When the reaction MoCl5 → MoCl4* + Cl* on bare platinum(111) (1.07 nm² supercell, gas pressure 10 Pa) is calculated with transition-state theory on r2SCAN+rVV10 (remark: this method missed its lab check on sticking probabilities; its electronic state is in doubt), the log10 of the rate constant of the reverse reaction in s⁻¹ at 250 °C is 9.5.

We ran DD-RSH-CAM on Mo on Zr's site in Pb2ZrTiO6 (space group R3m) and found that its nearest-neighbour Mo–O distance, charge state +2 is 1.76 angstrom, its Mo displacement from the ideal lattice site, charge state +2 is 0.07 angstrom, its nearest-neighbour Mo–O distance, charge state +1 is 1.73 angstrom, its Mo displacement from the ideal lattice site, charge state +1 is 0.06 angstrom, its nearest-neighbour Mo–O distance, charge state 0 is 1.89 angstrom and its Mo displacement from the ideal lattice site, charge state 0 is 0.10 angstrom.

When the reaction Ga(tfac)2* + Htfac(g) → Ga(tfac)3* + H* (on O) (tfac = trifluoroacetylacetonate) at a top Ga atom (originally bonded to 3 O) on bare (010) surface of β-Ga$_2$O$_3$ (1.37 nm² supercell) is calculated with r2SCAN+rVV10 (remark: not checked against measurements; a state may be metastable; crowded by its periodic images; the surface is metastable, as it has a lower form), the ΔE$_{rxn}$ for the ligand-uptake step is -2.32 eV.

We ran rev-vdW-DF2 on Ir(EtCp)(cod) adsorbed on Ir(111) precovered with 0.6 (EtCp) per nm² (1.61 nm² cell, cod: 1,5-cyclooctadiene) and found that its maximum C-C bond length within the adsorbate is 1.54 angstrom and its maximum Ir-C bond length within the adsorbate is 2.30 angstrom.